Simulation summary

La4SnBi2 (I-42d); r²SCAN+rVV10; largest atomic moment: 0.19 μB; magnetisation: 0.09 T; size of the spin polarisation at Fermi level: 51 %; lead of parallel spins over the best other order: 6 meV per magnetic atom
RbMnGaF6 (#149); r²SCAN (remark: the magnetic order is undecided); largest atomic moment: 4.25 μB; magnetisation: 0.38 T; lead of parallel spins over the best other order: 0.0 meV per magnetic atom
NiPd4Al (#65); r²SCAN; largest atomic moment: 0.89 μB; magnetisation: 0.00 T; size of the spin polarisation at Fermi level: 0.00 %; lead of parallel spins over the best other order: -11 meV per magnetic atom
Fe5Ga2Al (#139); r²SCAN; largest atomic moment: 2.74 μB; magnetisation: 1.41 T; size of the spin polarisation at Fermi level: 39 %; lead of parallel spins over the best other order: 23 meV per magnetic atom